Calculated properties

Compound & Case & Method & Remark & Initial-state O 1s binding-energy shift (relative to its element's mean in the defect-free film) [eV] & Initial-state O 1s binding-energy shift (relative to the same atom without the defect) [eV] \\
\hline
amorphous InGaZnO4 of low density (4.75 g/cm³) & O atom (bonded to 3 In; 3.01 Å from the defect) at an O vacancy (charge 0; the missing O was bonded to 2 In and 1 Ga; nearest metals In at 1.5 Å, Ga at 1.9 Å, Zn at 3.0 Å, In at 3.1 Å and Ga at 3.4 Å) & DFT-r2SCAN & not checked against measurements; a learned potential made the glass; includes a lasting rearrangement of the glass; with the core hole its sign may differ & -0.36 & -0.07 \\
amorphous 1:3:2 indium-gallium-zinc oxide & O atom (bonded to 2 Ga and 1 Zn; 3.78 Å from the defect) at an O vacancy holding one H (charge +1; as H on metal; the missing O was bonded to 3 Ga; nearest metals Ga at 1.7 Å, Ga at 1.9 Å, Ga at 2.0 Å, Zn at 3.5 Å and Zn at 3.5 Å) & DFT-r2SCAN & not checked against measurements; a learned potential made the glass; without the cell's charged background, about 0.2 eV higher per unit of positive charge; with the core hole its sign may differ & -0.22 & 0.04 \\